r-boron nitride, [1-100], [11-20] shear strain component = +3% by r²SCAN+rVV10 (remark: doubtful) -> m$_h$* (harmonic average over directions) 0.927 m_e
Sr$_3$LiPd$_3$ (#63) by r²SCAN -> lattice parameter a 4.403 Å, unit cell dimension b 11.14 Å, c lattice constant 14.47 Å, ρ$_{calc}$ 5.511 g/cm3, mean NN distance 2.881 Å, distance from strontium to the closest atom in its first coordination shell 3.114 Å
Al$_6$SbAs$_5$ (#146) by MACE-MPA-0 (machine-learned potential) -> stiffness matrix element C44 28.16 GPa, Poisson's ratio from the Hill-averaged bulk and shear moduli 0.309, empirical-model Hv 4.999 GPa, polycrystalline longitudinal elastic wave velocity v$_l$ 5.654 km s⁻¹, transverse sound velocity v$_t$ of the polycrystalline aggregate 2.974 km s⁻¹, θ$_D$ from elastic constants 341.6 K
RuCo$_3$Rh (#160) by PET-OMat-S (machine-learned potential) -> ΔE$_f$ 0.12 eV/atom